DFT results

When tetragonal ZrGe2N4 (space group I-42d) is calculated with DFT-PBEsol (remark: doubtful: the cell and its end members may not have kept one structure), the mixing energy relative to Zr3N4 and Ge3N4 in the I-43d structure is 95.18 meV per atom.